Simulation summary

Compound, Space group, Method, Shear modulus [GPa], Young's modulus [GPa]
Fe2Cr3O12, R-3, r2SCAN+U, 22, 52
Cs2TeS2, Cmc21, r2SCAN+rVV10, 10, 26
In17PaMo2TcO36, P1, r²SCAN, 63, 169
L12 YPd3, Pm-3m, r²SCAN, 58, 154